compound  case  theory  remark  isotropic ⁷³Ge hyperfine coupling a [MHz]  axial ⁷³Ge hyperfine coupling b (A∥ = a + 2b) [MHz]
alpha-germanium  ruthenium substitutional (Ru_Ge), at the measured lattice, charge -1, spin 1/2, about C3v symmetry, nucleus: Ge with 4 Ge at 2.44 to 2.45 Å, 6.1 Å from the atom with the most spin, mean of 3 alike  PBEsol on HSE06 geometries  sensitive to the k-mesh; rough, as it's sensitive to the k-mesh; the isotropic part lacks core polarization  -24.6  -0.31